Calculated properties

| compound | system | functional | remark | electron-impact total ionization cross section (TICS) at 12 eV [Å²] | electron-impact total ionization cross section (TICS) at 15 eV [Å²] | electron-impact total ionization cross section (TICS) at 20 eV [Å²] | electron-impact total ionization cross section (TICS) at 30 eV [Å²] | electron-impact total ionization cross section (TICS) at 50 eV [Å²] | electron-impact total ionization cross section (TICS) at 70 eV [Å²] |
|---|---|---|---|---|---|---|---|---|---|
| gaseous TaMeCl4 | name: tetrachloro(methyl)tantalum | binary-encounter-Bethe (BEB) theory on G0W0 levels//ωB97X-D3(BJ) | not checked against measurements | 0.234 | 2.77 | 8.21 | 15.2 | 20.4 | 21.3 |